When PdAuIn (No. 107) is calculated with HSE06 hybrid DFT, the computed bandgap is 0.00 eV. When HgPuSnCl6 (P312) is calculated with r²SCAN+rVV10, the computed bandgap is 0.14 eV. We ran HSE06 hybrid DFT on Ag₃MnBr₂Cl₆ (No. 12) and found that its computed bandgap is 0.66 eV. We ran HSE06 hybrid DFT on RbCuAsSe3 (P21/m) and found that its computed bandgap is 0.00 eV. When C₂₆H₂₀B₂Br₂N₄O₄ (No. 2) is calculated with r²SCAN+rVV10, the computed bandgap is 1.26 eV. When RbCoNpS₃ (No. 11) is calculated with HSE06 hybrid DFT, the computed bandgap is 0.83 eV. We ran HSE06 hybrid DFT on Ho(IO3)3 (P21/c) (remark: 4f levels left out) and found that its computed bandgap is 5.05 eV. When BaBi₃Fe₃TiO₁₂ (No. 146) is calculated with HSE06 hybrid DFT, the computed bandgap is 3.54 eV. When Cs2CuSe2 (C2/m) is calculated with r²SCAN+rVV10, the computed bandgap is 0.00 eV. When Rb₄IrF₁₀ (No. 87) is calculated with HSE06 hybrid DFT, the computed bandgap is 0.00 eV. We ran r²SCAN+rVV10 on C₁₃H₁₂Cl₂N₄OS (No. 2) and found that its computed bandgap is 2.96 eV. We ran HSE06 hybrid DFT on NaEuS₂ (No. 166) and found that its computed bandgap is 1.02 eV.